Computed values

BiBa2F (P4/nmm) by PET-MAD, harmonic (on a structure that the potential relaxed and DFT didn't) -> MLIP-predicted lowest ω_opt(Γ) (< 0 if imaginary) 41 1/cm, highest zone-centre mode wavenumber from an ML force field neglecting LO/TO splitting 259 1/cm, phonon ω_min over cell-doubling q (ML potential, < 0 if imaginary) 21 1/cm, MLIP minimum phonon frequency ω_min (negative if imaginary, otherwise 0) 0 1/cm, phonon ω_max (MLIP) 281 1/cm, average phonon frequency from a machine-learning interatomic potential 109 1/cm